Calculated properties

crystal	symmetry	system	theory	remark	result
orthorhombic Mn3CuO4	Fmmm	-	HSE06 hybrid DFT	-	net magnetization 1.25 μB/atom
4Hb-TaS2	P63/mmc	Cd substituting for Ta (site 2 of 2), 1 in 12	r2SCAN+D3(BJ)	-	substitution energy E_sub 3.75 eV
tetragonal Na2PdH4	I4/mmm	-	HSE06 hybrid DFT	-	computed lowest direct bandgap 3.474 eV
monoclinic Sr2AlGeP	P2_1/m	(010) face, 4.2 Å film	GGA-PBEsol	-	ionization potential 2.59 eV
Ti3C2Si	P63/mmc	Be substituting for Si, 1 in 8	PET-MAD-S 1.6 (machine-learned potential)	-	substitution energy E_sub 1.41 eV
cubic RuPdAs	F-43m	(110) face, 10.1 Å film	HSE06 hybrid DFT	-	computed band gap 0.00 eV
rhombohedral LaSc3O6	R3	neutral scandium vacancy (V_Sc) (site 1 of 3), 40-atom cell	GGA-PBEsol	-	computed widest DOS gap near the Fermi level EF 3.890 eV; computed energy gap between occupied and unoccupied states 0.116 eV
Fe2CuAl3	P4/mmm	(110) surface, 4.1 Å film	MACE-MPA-0 (machine-learned potential)	-	surface formation energy 1.48 J/m²
Hf2Ti3Al2C3	R-3m	Ta substituting for Ti (3-fold site), 1 in 12	r2SCAN meta-GGA	-	substitution energy E_sub 0.11 eV
SrPdP	P213	(001) surface, 12.7 Å film	r2SCAN+SOC	doubtful: it includes the strain energy of another functional's geometry	surface formation energy 1.00 J/m²
trigonal ordered TaMoS2.5Se1.5	P3m1	scandium dopant on a tantalum site (Sc_Ta) (next to 3 S and 3 Se), 1 in 6	HISS	-	density of electronic states g(E) within roughly 0.4 eV on either side of the Fermi level 0.251 states/eV per atom
rhombohedral ordered Ge3.5Si2.5C	R3m	tin dopant on a germanium site (Sn_Ge) (site 7 of 7), 1 in 21	r2SCAN meta-GGA	-	length of lattice vector a 3.756 Å; unit-cell parameter c 65.00 Å; mean dopant–nearest-neighbour distance 2.205 Å; relative change in volume per atom 1.378 %
cubic Zr6BiSb	Pm-3	neutral bismuth on the antimony site (Bi_Sb), 32-atom cell	r2SCAN meta-GGA	-	average outward displacement of the defect's nearest neighbors 0.049 Å; largest displacement of a host atom 0.051 Å
ScPt2Si	Cmcm	(110) surface, 6.9 Å film	mBEEF	-	computed band gap 0.00 eV
tetragonal V7Pt	I4/mmm	-	r2SCAN+SOC	doubtful: it includes the strain energy of another functional's geometry	enthalpy of formation -0.28 eV per atom
orthorhombic ordered Sn0.125Ge0.625Si0.25	Amm2	arsenic dopant on a silicon site (As_Si), 1 in 8	PET-MAD-S 1.6 (machine-learned potential)	-	substitution energy E_sub 0.15 eV